DFT results

r²SCAN run on RuTi in Pm3̄m, Ca diffusion via vacancies, from substitutional Ca on the Ru sublattice plus an Ru vacancy, the most stable pair having Ca on an Ti site (remark: a structure wasn't relaxed in its final electronic state) finished: calcium Bader net charge in the minimum-energy state = 1.14 e, Ca magnetic moment in the lowest-energy configuration = 0.03 μ_B, ΔV_rel (ground state) = 8.0 Å3, shortest Ca–Ru interatomic distance in the most stable configuration = 2.71 angstrom, shortest Ca–Ti interatomic distance in the most stable configuration = 2.92 angstrom